Ge2S4F [C2/c]
functional: r2SCAN+rVV10
E_form: -0.72 eV per atom

bismuth iridium oxide Bi2IrO7 [Pc, monoclinic]
functional: r2SCAN+rVV10
E_form: -0.90 eV per atom

Y2Ge3N4 [Imm2]
functional: r²SCAN
E_form: -0.74 eV per atom

Zr10O14N2Se3 [I-4m2, tetragonal]
functional: r2SCAN+rVV10
E_form: -3.17 eV per atom